Computed values

Crystal; Case; Functional; Remark; Reaction energy of the ligand's uptake [eV]
bare rutile GeO2(110); reaction Ge(HCOO)* + HCOOH(g) → Ge(HCOO)2* + H* (on O) at a top Ge atom (originally bonded to 5 O), 1.43 nm² cell; rev-vdW-DF2//r²SCAN+rVV10; "not checked against measurements; a state may be metastable; sensitive to the slab's thickness"; -0.03
YF3(010); reaction YBr2* + F* + SiBr4(g) → YBr3* + SiFBr3(g) at a top Y atom (originally bonded to 8 F), 1.66 nm² cell; RPBE//r²SCAN+rVV10; not checked against measurements; -0.04
bixbyite-structure Y2O3(111) fluorinated to 3.1 F per nm²; reaction Y(OCH3)2* + F* + CH3OH(g) → Y(OCH3)3* + HF(g) at a top Y atom (originally bonded to 3 O and 3 F), surface unit cell of 1.94 nm²; RPBE//r²SCAN+rVV10; not checked against measurements; 0.82
ScF3(100) at its sixfold site; reaction Sc(NH3)* + NH3(g) → Sc(NH3)2* at a top Sc atom (originally bonded to 6 F), 1.62 nm² cell; ωB97M-V//r²SCAN+rVV10; "not checked against measurements; a state may be metastable"; -0.57
(01-12) surface of α-AlF3 at its hexacoordinate site; reaction Al(CH3)* + F* + CH4(g) → Al(CH3)2* + HF(g) at a top Al atom (originally bonded to 6 F), surface unit cell of 1.92 nm²; r²SCAN+rVV10; not checked against measurements; 3.19
bare monoclinic ZrO2(-111); reaction Zr(SCH3)* + CH3SH(g) → Zr(SCH3)2* + H* (on O) at a top Zr atom (originally bonded to 6 O), 1.33 nm² cell; RPBE//r²SCAN+rVV10; "not checked against measurements; a state may be metastable"; -0.15
MgF2(110); reaction Mg* + PEt3(g) → Mg(PEt3)* at a top Mg atom (originally bonded to 5 F), surface unit cell of 1.58 nm²; rev-vdW-DF2//r²SCAN+rVV10; not checked against measurements; -1.40
(100) surface of β-ZrF4; reaction Zr* + en(g) → Zr(en)* (en = ethylenediamine) at a top Zr atom (originally bonded to 6 F), surface unit cell of 1.54 nm²; RPBE//r²SCAN+rVV10; not checked against measurements; -1.10
clean MgO(100); reaction MgCl2* + N2H4(g) → MgCl2(N2H4)* at a top Mg atom (originally bonded to 5 O), surface unit cell of 1.41 nm²; RPBE//r²SCAN+rVV10; "not checked against measurements; a state may be metastable"; -0.42
(111) surface of β-PbF2; reaction Pb* + F* + Zn(C2H5)2(g) → Pb(C2H5)* + ZnF(C2H5)(g) at a top Pb atom (originally bonded to 7 F), surface unit cell of 1.35 nm²; rev-vdW-DF2//r²SCAN+rVV10; "not checked against measurements; may include a rearrangement of the surface"; 1.80
HfF4 (100) with one HfF4 unit added; reaction Hf(OCH3)* + F* + Si(CH3)3(OCH3)(g) → Hf(OCH3)2* + SiF(CH3)3(g) at the added Hf atom (originally bonded to 6 F), surface unit cell of 1.52 nm²; rev-vdW-DF2//r²SCAN+rVV10; not checked against measurements; -0.44
LaCl3(10-10); reaction La* + Cl* + Hacnac(g) → La(acnac)* + HCl(g) (acnac = 4-iminopent-2-en-2-olate) at a top La atom (originally bonded to 8 Cl), surface unit cell of 1.96 nm²; ωB97M-V//r²SCAN+rVV10; not checked against measurements; -0.11
unfunctionalized hexagonal La2O3(0001); reaction La(acnac)* + Hacnac(g) → La(acnac)2* + H* (on O) (acnac = 4-iminopent-2-en-2-olate) at a top La atom (originally bonded to 6 O), surface unit cell of 1.20 nm²; HSE06-D3(BJ)//r²SCAN+rVV10; "not checked against measurements; crowded by its periodic images"; -1.98
chlorine-terminated m-HfO2(-111) with a Cl surface density of 9.2 nm⁻²; reaction Hf(OiPr)2* + Cl* + iPrOH(g) → Hf(OiPr)3* + HCl(g) at a top Hf atom (originally bonded to 4 O and 3 Cl), surface unit cell of 1.31 nm²; RPBE//r²SCAN+rVV10; "not checked against measurements; includes the strain of a crowded layer; may include a rearrangement of the surface"; 0.71
ZnF2 (110) with one ZnF2 unit added; reaction Zn* + F* + HBr(g) → ZnBr* + HF(g) at the added Zn atom (originally bonded to 5 F), surface unit cell of 1.65 nm²; HSE06-D3(BJ)//r²SCAN+rVV10; not checked against measurements; -0.73
fluorinated anatase TiO2(101) surface bearing 10.3 F per nm²; reaction Ti(NMe2)3* + F* + HNMe2(g) → Ti(NMe2)4* + HF(g) at a top Ti atom (originally bonded to 4 O and 2 F), surface unit cell of 1.16 nm²; RPBE//r²SCAN+rVV10; "not checked against measurements; a state may be metastable"; 3.20
GaF3(01-12) surface at a six-coordinate site; reaction Ga(OCH3)* + F* + Si(CH3)3(OCH3)(g) → Ga(OCH3)2* + SiF(CH3)3(g) at a top Ga atom (originally bonded to 6 F), surface unit cell of 2.01 nm²; ωB97M-V//r²SCAN+rVV10; "not checked against measurements; a state may be metastable"; -0.60
MnCl2(10-14); reaction Mn(CH3CN)* + CH3CN(g) → Mn(CH3CN)2* at a top Mn atom (originally bonded to 5 Cl), surface unit cell of 1.58 nm²; r²SCAN+rVV10; "not checked against measurements; a state may be metastable"; -0.61
AgCl(100); reaction Ag* + Cl* + HI(g) → AgI* + HCl(g) at a top Ag atom (originally bonded to 4 Cl), surface unit cell of 1.81 nm²; HSE06-D3(BJ)//r²SCAN+rVV10; "not checked against measurements; the whole slab distorted, so it may not be the real surface"; -0.78
SnF4(001); reaction Sn(tfac)2* + F* + Htfac(g) → Sn(tfac)3* + HF(g) (tfac = trifluoroacetylacetonate) at a top Sn atom (originally bonded to 6 F), surface unit cell of 1.65 nm²; ωB97M-V//r²SCAN+rVV10; "not checked against measurements; a state may be metastable; crowded by its periodic images"; 0.52
NiCl2(10-14); reaction Ni(NH2)* + Cl* + NH3(g) → Ni(NH2)2* + HCl(g) at a top Ni atom (originally bonded to 5 Cl), surface unit cell of 1.44 nm²; RPBE//r²SCAN+rVV10; "not checked against measurements; its electronic state is in doubt"; 0.79
amorphous SiO2 at a free-OH density of 1.4 nm⁻²; reaction Si(tfac)2* + Htfac(g) → Si(tfac)3* + H* (on O) (tfac = trifluoroacetylacetonate) at a top Si atom (originally bonded to 4 O), surface unit cell of 1.45 nm²; rev-vdW-DF2//r²SCAN+rVV10; "not checked against measurements; a state may be metastable; another Si also takes a fifth neighbour, which the equation doesn't show; crowded by its periodic images; one patch of a glass that a learned potential made; the site is in a strained three-membered ring; the surface is metastable, as it has a lower form"; -0.65
LiF(100); reaction Li* + F* + CH3SH(g) → Li(SCH3)* + HF(g) at a top Li atom (originally bonded to 5 F), surface unit cell of 1.18 nm²; rev-vdW-DF2//r²SCAN+rVV10; not checked against measurements; 1.58
amorphous HfOF2; reaction HfH3* + F* + H2(g) → HfH4* + HF(g) at a top Hf atom (originally bonded to 6 F), surface unit cell of 1.39 nm²; HSE06-D3(BJ)//r²SCAN+rVV10; "not checked against measurements; one site of one small amorphous model"; 1.63
CaF2(111); reaction Ca* + CO(g) → Ca(CO)* at a top Ca atom (originally bonded to 7 F), 1.52 nm² cell; rev-vdW-DF2//r²SCAN+rVV10; not checked against measurements; -0.21
BaF2(111); reaction BaI* + F* + HI(g) → BaI2* + HF(g) at a top Ba atom (originally bonded to 7 F), surface unit cell of 1.48 nm²; HSE06-D3(BJ)//r²SCAN+rVV10; "not checked against measurements; a state may be metastable"; -0.46
amorphous HfF4; reaction Hf(C2H5)3* + F* + Zn(C2H5)2(g) → Hf(C2H5)4* + ZnF(C2H5)(g) at a top Hf atom (originally bonded to 6 F), surface unit cell of 1.39 nm²; RPBE//r²SCAN+rVV10; "not checked against measurements; one site of one small amorphous model"; 1.15
5-fold site on the CrF3(01-12) surface; reaction Cr* + F* + Hacac(g) → Cr(acac)* + HF(g) at a top Cr atom (originally bonded to 5 F), surface unit cell of 1.27 nm²; r²SCAN+rVV10; not checked against measurements; -1.57
SrF2(111); reaction Sr* + PMe3(g) → Sr(PMe3)* at a top Sr atom (originally bonded to 7 F), surface unit cell of 1.29 nm²; RPBE//r²SCAN+rVV10; not checked against measurements; -0.03
(100) face of ZnCl2 in the δ phase; reaction Zn(OH)* + Cl* + H2O(g) → Zn(OH)2* + HCl(g) at a top Zn atom (originally bonded to 4 Cl), surface unit cell of 1.82 nm²; ωB97M-V//r²SCAN+rVV10; "not checked against measurements; a state may be metastable"; 0.48
rutile SnO2(110) fluorinated to a coverage of 9.3 F atoms/nm²; reaction Sn* + F* + H(Me2amd)(g) → Sn(Me2amd)* + HF(g) (Me2amd = N,N'-dimethylacetamidinate) at a top Sn atom (originally bonded to 5 O and 1 F), surface unit cell of 1.29 nm²; HSE06-D3(BJ)//r²SCAN+rVV10; "not checked against measurements; sensitive to the slab's thickness"; -0.28
CuI(110); reaction Cu* + I* + CH4(g) → Cu(CH3)* + HI(g) at a top Cu atom (originally bonded to 3 I), surface unit cell of 1.52 nm²; RPBE//r²SCAN+rVV10; "not checked against measurements; includes a rearrangement of the surface"; 2.59